[r2SCAN] SiC (R-3m): computed lowest direct band-gap energy E_dir = 2.120 eV; vs experiment: SiC (3C, F-43m): smallest direct gap = 5.8 eV (X5v-X1c critical point transition, assigned with band calculation, reflectivity)
[HSE06] PbCO3 (R32), on the lattice of BaCO3: computed lowest direct band-gap energy E_dir = 4.522 eV; vs experiment: unstrained PbCO3 (Pnma): band gap = 4.4 eV